{"formula": "L11 PtAg", "sg": "R-3m", "xc": "r²SCAN", "magnetic moment [μB/atom]": 0.00}
{"formula": "Ti2NbC2", "sg": "C2/c", "xc": "r²SCAN", "magnetic moment [μB/atom]": 0.00}
{"formula": "KAlSb4", "sg": "Pnma", "xc": "r²SCAN+rVV10", "magnetic moment [μB/atom]": 0.00}
{"formula": "Dy2Mn2BeB7", "sg": "Pmc2_1", "xc": "r²SCAN", "remark": "4f moments left out", "magnetic moment [μB/atom]": 0.00}
{"formula": "CsInO2", "sg": "Pbca", "xc": "r²SCAN", "magnetic moment [μB/atom]": 0.00}
{"formula": "metaboric acid", "sg": "P1", "xc": "r²SCANh", "magnetic moment [μB/atom]": 0.00}
{"formula": "Hg3VO4", "sg": "P-3", "xc": "r²SCAN+U", "magnetic moment [μB/atom]": 0.00}
{"formula": "palladium monogermanide", "sg": "Cmcm", "xc": "r²SCAN", "magnetic moment [μB/atom]": 0.00}